{"formula": "amorphous Ga-Zn oxide (Ga:Zn = 1:2)", "case": "O atom (bonded to 2 Ga and 1 Zn at 1.84 to 1.95 Å) (the lower in coupling of 2 such), defect-free, quenched sample 4", "xc": "LAK on r2SCAN geometries", "remark": "such values missed their lab check; a learned potential made the glass", "¹⁷O quadrupole coupling C_Q (eQV_zz/h) [MHz]": 3.51}
{"formula": "amorphous In-Ga oxide (In:Ga = 1:5)", "case": "O atom (bonded to 2 In and 2 Ga; 2.89 Å from the defect) at an O vacancy holding one H (charge +1; as H on metal; the missing O was bonded to 1 In and 2 Ga; nearest metals Ga at 1.7 Å, In at 2.1 Å, Ga at 2.3 Å, Ga at 3.2 Å and Ga at 3.4 Å)", "xc": "LAK on r2SCAN geometries", "remark": "such values missed their lab check; a learned potential made the glass", "¹⁷O quadrupole coupling C_Q (eQV_zz/h) [MHz]": -3.03}